{"compound": "hexagonal Pt₂Si₃", "space_group": "P6₃/mmc", "system": "bismuth atom occupying a silicon lattice site (6-fold site), with 2.38% bismuth", "method": "mBEEF", "DOS near EF (about ±0.4 eV) [states/eV per atom]": 0.283}
{"compound": "rhombohedral YRhAl₄Ge₂", "space_group": "R3̄m", "system": "nickel atom occupying a rhodium lattice site, on 1 of 4 sublattice sites", "method": "OFR2", "DOS near EF (about ±0.4 eV) [states/eV per atom]": 0.255}